formula, case, theory, min. optical phonon freq. at Γ (imag. as negative) [cm^-1]
β-indium monoselenide, pressurized to 1.5 GPa, PBE+D3(BJ), 22.50